Q: What does PBEsol give for ordered Ge0.75Si0.25 [P3m1]?
A: The frequency of the lowest Γ-point optical mode (negative values denote imaginary frequencies) is 50.11 cm-1, the Tr(κL)/3 at 300 K is 33.55 W m⁻¹ K⁻¹, the lattice thermal conductivity perpendicular to the c axis at 300 K is 37.50 W m⁻¹ K⁻¹, the lattice contribution to the c-axis thermal conductivity at 300 K is 25.64 W m⁻¹ K⁻¹ and the isotopically pure lattice thermal conductivity κ_pure at 300 K, averaged over x, y and z is 36.78 W m⁻¹ K⁻¹.

Q: What does HSE06+D3(BJ) give for Cu1 F3 [C2/m]?
A: The frequency of the lowest Γ-point optical mode (negative values denote imaginary frequencies) is 168.4 cm-1.

Task: estimate the r2SCAN result for Ca2 O1 Sc6 [Fm-3m].
Answer: frequency of the lowest Γ-point optical mode (negative values denote imaginary frequencies) 72.79 cm-1

Task: estimate the MACE-MPA-0 (machine-learned potential) result for ordered Sn1.5Ge0.5C [Imm2].
Answer: frequency of the lowest Γ-point optical mode (negative values denote imaginary frequencies) 79.53 cm-1

Q: What does r2SCAN give for Ti7MnGe4 [C2/m] (-0.8% biaxial strain in the (001) plane)?
A: The frequency of the lowest Γ-point optical mode (negative values denote imaginary frequencies) is 27.85 cm-1.

Q: What does HSE06 give for Ga1 Pd7 [Fm-3m]?
A: The frequency of the lowest Γ-point optical mode (negative values denote imaginary frequencies) is 52.15 cm-1.

Q: What does PET-MAD-S 1.6 (machine-learned potential) give for Hf1 N6 Ti5 [P-6m2]?
A: The frequency of the lowest Γ-point optical mode (negative values denote imaginary frequencies) is 85.95 cm-1.

Q: What does r2SCAN give for Ag4 P2 Sr1 [R-3m]?
A: The frequency of the lowest Γ-point optical mode (negative values denote imaginary frequencies) is 36.89 cm-1.

Task: estimate the PET-OMAD-S (machine-learned potential) result for Mg2 Pd2 Sc1 [C2/m] (+0.8% uniaxial deformation along [001]).
Answer: frequency of the lowest Γ-point optical mode (negative values denote imaginary frequencies) 79.28 cm-1

Task: estimate the PBEsol result for Al4 Cu1 Pd2 [P4/mmm].
Answer: frequency of the lowest Γ-point optical mode (negative values denote imaginary frequencies) 99.35 cm-1, 300 K lattice-scattering resistivity in the basal plane 7.262 μΩ cm, phonon-limited electrical resistivity ρc at 300 K 8.718 μΩ cm, λ 0.361 and electron mean free path at 300 K 13.45 nm

Task: estimate the LDA result for As2 Cd1 Sn2 [R-3m] ([11-20]–[1-100] shear strain: +3%).
Answer: frequency of the lowest Γ-point optical mode (negative values denote imaginary frequencies) 60.05 cm-1

Q: What does HSE12s give for ordered ZnSn0.75Ge0.25N2 [P1]?
A: The frequency of the lowest Γ-point optical mode (negative values denote imaginary frequencies) is 112.1 cm-1.